Calculated properties

K2N3I (space group No. 127); GGA-PBEsol; atomic volume 23 Å³/atom
RuRh2 (space group I4/mmm); GGA-PBEsol; bulk resistivity × MFP, basal plane 4.005 10⁻¹⁶ Ω m²; ρ_0 × λ (∥ c) 6.687 10⁻¹⁶ Ω m²
GaCd2Au (space group No. 160); PET-OMAD-S (machine-learned potential) (remark: without LO-TO splitting); highest optical phonon frequency at Γ 149 1/cm
Cs2Na2Mg4AsP3 (space group I4mm); SCAN+rVV10; ΔH_f -0.7 eV atom⁻¹
Al5Ir (space group No. 47); LDA; electronic density of states near the Fermi level (within about 0.2 eV) 0.367 states/eV per atom
AlCuHf2 (space group No. 38); r2SCAN+SOC; atomic volume 18 Å³/atom
Al2CuRu (space group No. 160); PET-OMat-S (machine-learned potential) (remark: without LO-TO splitting); highest optical phonon frequency at Γ 350 1/cm
MnCr2Te4 (space group P-1); GGA-PBEsol; atomic volume 23 Å³/atom
Li2LuBiTe4 (space group P2/m); HSE; lowest optical phonon frequency at Γ (imaginary shown as negative) 32.35 1/cm
C49 TiSi2 (space group Cmcm); LDA; electronic density of states near the Fermi level (within about 0.2 eV) 0.261 states/eV per atom
Al3Ru2 (space group No. 164); GGA-PBEsol (remark: without LO-TO splitting); highest optical phonon frequency at Γ 372 1/cm
MnMgP (space group No. 129); MACE-MPA-0 (machine-learned potential); atomic volume 14 Å³/atom
In3AlO4F4 (space group No. 156); r²SCAN; relative permittivity ε_r (electronic contribution, averaged over directions) 2.942; directionally averaged long-wavelength refractive index 1.715
B2AsSb (space group No. 115), shear strain of +3% between the [100] and [001] directions; GGA-PBEsol; lowest optical phonon frequency at Γ (imaginary shown as negative) 152.1 1/cm; direction-averaged lattice contribution to the thermal conductivity at 300 K 271.4 W/(m·K); κ_lat ⊥ c at 300 K 308.6 W/(m·K); phonon thermal conductivity along the c-axis at 300 K 197.0 W/(m·K); average κ_L at 300 K (isotopically pure) 348.4 W/(m·K)
ZnHg2MgS4 (space group No. 160); PET-OMat-S (machine-learned potential); bulk elastic modulus 55 GPa
SnCdLi2 (space group No. 216); GGA-PBEsol; ΔH_f -0.4 eV atom⁻¹